Calculated properties

SnAg2Pd3 (P2/m), platinum substituting for palladium (PtPd) (next to 6 Ag, 4 Pd and 2 Sn), substituted fraction x = 1/12; HSE06; ΔE_sub: 0.25 eV
Pb2SBr2 (Cmcm), sheet, 1 layer; r2SCAN+rVV10; calculated minimum direct energy gap: 2.388 eV